Calculated properties

compound & system & functional & remark & O 1s binding energy shift in the initial-state approximation, relative to the O mean in the pristine film [eV] & change in the atom's initial-state O 1s binding energy on introducing the defect [eV] \\
\hline
a-InGaZnO$_{4}$ at a low density of 5.53 g/cm³ & O atom (bonded to 1 In, 1 Ga and 1 Zn; 3.09 Å from the defect) at an O vacancy (charge +2; the missing O was bonded to 1 In and 2 Ga; nearest metals In at 2.3 Å, Ga at 2.5 Å, Zn at 2.9 Å, Ga at 3.1 Å and Ga at 3.5 Å) & r²SCAN & not checked against measurements; a learned potential made the glass; without the cell's charged background, about 0.2 eV higher per unit of positive charge; with the core hole its sign may differ & -0.15 & 0.15 \\